Calculations on hexagonal MoSiC₂ in P6₃mc with DFT (PBEsol) (remark: doubtful: the average over energy may be far from the value at the Fermi level itself, and can even change the other way) yield a N(E) within ~0.4 eV of E_F of 0.505 states/eV per atom.
Calculations on CsNa3 in P4/mmm with DFT (PBE) yield a N(E) within ~0.4 eV of E_F of 0.698 states/eV per atom.
With GFN1-xTB (tight binding), we obtain for the point defect Sb_S (next to 3 W) in hexagonal NbWS₄ in P6̄m2 (site fraction 1/16) a N(E) within ~0.4 eV of E_F of 0.595 states/eV per atom.
Calculations on a neutral N vacancy (next to 3 Cr and 3 Hf) in HfZrCrN3 in P3m1 (36-atom cell) with DFT (PBE) yield a N(E) within ~0.4 eV of E_F of 0.316 states/eV per atom, a DOS spin polarization near E_F of -6.02 %, a net spin magnetisation per cell of 1.089 Bohr magnetons and a maximum local spin moment of 1.893 Bohr magnetons.